DFT results

Q: What does GGA-PBEsol give for CsAgMgTe2 [I-4m2, #119]?
A: The heat of formation is -0.79 eV per atom.

Q: What does r2SCAN+SOC give for IrCu [P4mm, #99]?
A: The heat of formation is 0.12 eV per atom.

Q: What does BLYP+SOC give for NaK2Cl3 [I4/mmm, #139] (remark: doubtful: it includes the strain energy of another functional's geometry)?
A: The heat of formation is -1.98 eV per atom.

Task: estimate the vdW-DF-C09 result for ZrSnPtSe6 [Cm].
Answer: heat of formation -0.69 eV per atom

Task: estimate the LDA result for Ti3Mo3IrAl [R3, #146].
Answer: heat of formation -0.42 eV per atom

Q: What does RPA@r2SCAN give for SrN3F [P21/m, #11]?
A: The heat of formation is -1.24 eV per atom.

Task: estimate the GGA-PBEsol result for Y3RuZn2 [P4/mmm, #123].
Answer: heat of formation -0.35 eV per atom

Task: estimate the vdW-DF3-opt1 result for Zr4Rh4Bi3Sb [P-43m].
Answer: heat of formation -0.79 eV per atom

Q: What does HSE06 give for La2Cl3I3 [P-6, #174] (remark: doubtful: it includes the strain energy of another functional's geometry)?
A: The heat of formation is -2.20 eV per atom.

Task: estimate the SevenNet-0 (machine-learned potential) result for Th2As2Se [P-3m1, #164].
Answer: heat of formation -1.27 eV per atom

Q: What does r²SCAN give for In2AlAsSb2 [P3m1, #156]?
A: The heat of formation is -0.30 eV per atom.

Q: What does r²SCAN give for CdIn4Sb4S [R3m, #160]?
A: The heat of formation is -0.32 eV per atom.